DFT results

Q: What does r²SCAN give for NiCu2Si [I4/mmm]?
A: The cell volume per atom is 11.1 Å3/atom.

Q: What does MACE-MPA-0 (machine-learned potential) give for Ta3TiMo2 [P4/mmm]?
A: The cell volume per atom is 17.2 Å3/atom.